Simulation summary

WPd2 (Immm) was studied in r²SCAN, where its σ_abs/V for a small spherical nanoparticle in water at λ = 400–700 nm equals 9.3 μm²/μm³ and its σ_abs/V for a small spherical nanoparticle in water at λ = 700–1350 nm equals 3.4 μm²/μm³.
Pd₅B (No. 8) was studied in r²SCAN, where its σ_abs/V for a small spherical nanoparticle in water at λ = 400–700 nm equals 18 μm²/μm³ and its σ_abs/V for a small spherical nanoparticle in water at λ = 700–1350 nm equals 3.9 μm²/μm³.
Mg2PdCu (P4/mmm) was studied in r²SCAN, where its σ_abs/V for a small spherical nanoparticle in water at λ = 400–700 nm equals 25 μm²/μm³ and its σ_abs/V for a small spherical nanoparticle in water at λ = 700–1350 nm equals 1.7 μm²/μm³.
Within r²SCAN, HfNbSn (No. 139) is found to have a σ_abs/V for a small spherical nanoparticle in water at λ = 400–700 nm of 14 μm²/μm³ and a σ_abs/V for a small spherical nanoparticle in water at λ = 700–1350 nm of 5.1 μm²/μm³.